First-principles data

formula & symmetry & case & theory & remark & isotropic ⁴⁵Sc hyperfine coupling a [MHz] & axial ⁴⁵Sc hyperfine coupling b (A∥ = a + 2b) [MHz] \\
\hline
4H-SiC & P63mc & C on Si's site next to Sc on Si's site, 4H polytype, charge 0, spin 1/2, on the hexagonal site of Si and the quasi-cubic site of Si, about Cs symmetry, nucleus: Sc with 4 C at 2.10 to 2.23 Å, part of the defect, 3.0 Å from the atom with the most spin & DD-PBE0 on HSE06 geometries & transition-metal guests' couplings missed their lab check & 1.84 & 1.56 \\
monoclinic hafnium dioxide & - & Li in an interstitial position next to Sc incorporated on the Hf sublattice (Li$_{i}$–Sc$_{Hf}$), charge +1, spin 1/2, about C1 symmetry, nucleus: Sc with 7 O at 2.04 to 2.27 Å and 1 Li at 2.43 Å, part of the defect, 2.19 Å from the atom with the most spin & r2SCAN on HSE06 geometries & transition-metal guests' couplings missed their lab check & -11.7 & 0.43 \\
ordered Hf$_{0.5}$Zr$_{0.5}$O$_2$ & Pc, #7 & Y incorporated on the Hf sublattice next to Sc incorporated on the Hf sublattice (Y$_{Hf}$–Sc$_{Hf}$), polar orthorhombic phase, Hf and Zr in alternate (001) planes, charge -1, spin 1/2, about C1 symmetry, nucleus: Sc with 7 O at 2.05 to 2.32 Å, part of the defect, 2.05 Å from the atom with the most spin & HSE & transition-metal guests' couplings missed their lab check; this charge is never the stable one & -19.2 & 0.58 \\